DFT results

1. MgCuPtAl [F-43m]: hybrid DFT (HSE06) calculated bandgap energy 0.00 eV
2. KBe2BO3F2 [R32]: DFT (PBEsol) static relative permittivity 5.7
3. NaCd2InS4 [I-42m]: DFT (PBEsol) mean clamped-ion dielectric constant 5.468, directionally averaged long-wavelength refractive index 2.338
4. ZrCuSi2 [P4/nmm]: DFT-LDA V/N 14.8 Å³/atom
5. CdGaSbTe [R3m]: DFT (r2SCAN) (remark: doubtful: the gap is so narrow that the bands may be inverted) average electron effective mass 0.02 m_e
6. Au4Ag [C2/m]: DFT (r2SCAN) V/N 17.5 Å³/atom
7. NiAu3 [P4/mmm], -1.5% biaxial strain in the (001) plane: EAM (force field) V/N 15.5 Å³/atom
8. Ti2HfNi [P4/mmm]: HISS calculated bandgap energy 0.00 eV